Calculated properties

According to DFT (LDA), a nanosheet of HfVS₄ (P2/m) (1 ML) has a density of states within about 0.2 eV of the Fermi level of 0.551 states/eV per atom, a spin polarisation near the Fermi level of 68.42 % and a largest spin moment on one atom of 0.895 μB.
According to DFT (LDA), a (010) surface slab of WRe (film thickness ~9 Å, {110}-oriented with respect to the parent cubic axes, Ru in place of the outermost Re) has a density of states within about 0.2 eV of the Fermi level of 1.325 states/eV per atom.
According to DFT-PBE, a (100)-oriented LaNi₂B₂C surface (I4/mmm) (7.6-Å-thick slab) has a density of states within about 0.2 eV of the Fermi level of 0.396 states/eV per atom.
According to DFT (LDA), a (001)-oriented Hf₂Au surface (I4/mmm) (11.7-Å-thick slab) has a density of states within about 0.2 eV of the Fermi level of 1.464 states/eV per atom.
At the DFT (LDA) level, a (11-20) surface slab of ordered Cd₀.₅Zn₀.₅ (~9 Å thick) (remark: doubtful) shows a density of states within about 0.2 eV of the Fermi level of 0.407 states/eV per atom.
At the DFT-PBEsol level, a (11-20)-oriented MnSiSb₂ surface (P3m1) (4.0-Å-thick slab) shows a density of states within about 0.2 eV of the Fermi level of 0.319 states/eV per atom, a spin polarisation near the Fermi level of 0.89 % and a largest spin moment on one atom of 4.159 μB.
According to DFT-PBEsol, a (111)-oriented Ag₃Zn surface (Pm-3m) (9.2-Å-thick slab) (remark: doubtful) has a density of states within about 0.2 eV of the Fermi level of 0.341 states/eV per atom.
According to DFT-PBE, the (001) surface of rutile MoO2 (P42/mnm) (6.4 Å film) has a density of states within about 0.2 eV of the Fermi level of 0.315 states/eV per atom.
According to DFT-PBE, the (010) surface of PdAuSn8 (C222) (17.6 Å film) (remark: doubtful) has a density of states within about 0.2 eV of the Fermi level of 0.471 states/eV per atom.
At the DFT-PBE level, a (0001)-oriented hcp Zn surface (P6₃/mmc) (7.4-Å-thick slab) shows a density of states within about 0.2 eV of the Fermi level of 0.230 states/eV per atom.
According to DFT (r2SCAN), a (100)-oriented HfNb₃N₄ surface (Imm2) (7.5-Å-thick slab) has a density of states within about 0.2 eV of the Fermi level of 0.511 states/eV per atom.
According to DFT (r2SCAN), NiCuAl (P3m1) has a density of states within about 0.2 eV of the Fermi level of 0.425 states/eV per atom.
According to DFT (LDA), a (110)-oriented MoSi2-type Cr₂Al surface (8.4-Å-thick slab) (remark: doubtful) has a density of states within about 0.2 eV of the Fermi level of 0.793 states/eV per atom.
According to DFT-PBEsol, CrFe2 (Fmmm) (remark: not the ground state) has a density of states within about 0.2 eV of the Fermi level of 1.037 states/eV per atom, a mean Fermi velocity of 3.422 10⁵ m/s, a spin polarisation near the Fermi level of 23.43 % and a largest spin moment on one atom of 1.959 μB.
At the DFT-PBEsol level, a (0001)-oriented hexagonal diamond Sn surface (P6₃/mmc) (H-terminated 11.3 Å slab) (remark: doubtful) shows a density of states within about 0.2 eV of the Fermi level of 0.022 states/eV per atom.
At the PW91 level, a (100)-oriented NiCu₄ surface (C2/m) (7.1-Å-thick slab) shows a density of states within about 0.2 eV of the Fermi level of 0.514 states/eV per atom.